Within r2SCAN, hexagonal TiVCP [P63mc] is found to have a mean Bader charge (Ti) of 1.61 e, a mean Bader charge (V) of 1.41 e, a mean Bader charge (C) of -1.83 e and a mean Bader charge (P) of -1.18 e.
orthorhombic Ga4Te3 [Pnnm] was studied in r2SCAN+rVV10, where its electrons per atom (filled shells, Ga 4s) equals 1.3, its band centre from the valence band top (filled shells, Ga 4s) equals -5.82 eV, its electrons per atom (filled shells, Ga 4p) equals 1.8, its electrons per atom (filled shells, Te 5s) equals 1.7, its band centre from the valence band top (filled shells, Te 5s) equals -11.45 eV and its electrons per atom (filled shells, Te 5p) equals 4.2.
Within r2SCAN, tetragonal YHf4Rh5 [P4/mmm] is found to have an interband ε2 (3 eV) of 8.9 and an interband ε2 (5 eV) of 13.
orthorhombic Ca3Rh2Bi3 [Cmcm] was studied in r2SCAN+rVV10, where its computed band gap with spin-orbit coupling equals 0.00 eV.
Within r2SCAN, Zr6MoRu5 [Cmmm] is found to have a reflectance (450 nm) of 53 %, a reflectance (550 nm) of 55 %, a reflectance (633 nm) of 55 % and a reflectance (650 nm) of 55 %.
Within r2SCAN, B19 TiAu [Pmma] is found to have a nearest neighbours (Ti–Au) of 2.83 Å.
monoclinic GdP7 [P21/c] was studied in r2SCAN, where its mean Bader charge (Gd) equals 1.81 e and its mean Bader charge (P) equals -0.26 e.
Within r2SCAN+U, K2CrSnF6 [C2/m] is found to have an energy above hull of 173 meV/atom, a density of 3.61 g/cm³ and a formation energy with spin-orbit coupling of -2.696 eV/atom.
rhombohedral YMgNi4Sn2 [R-3m] was studied in r2SCAN, where its width of hyperbolic range equals 0.00 eV and its mean interband ε2 from 800 to 2500 nm equals 23.
Within r2SCAN, La2Pd4CuSi3 [P-4m2] is found to have an interband ε2 (3 eV) of 8.0 and an interband ε2 (5 eV) of 7.3.
Within r2SCAN, tetragonal Pd3Ga [P4/mbm] is found to have an interband ε2 (3 eV) of 13 and an interband ε2 (5 eV) of 7.0.
hexagonal Y2Mg3Cu [P63/mmc] was studied in r2SCAN, where its permittivity at 633 nm (ε1) equals -6.6 and its permittivity at 633 nm (ε2) equals 9.3.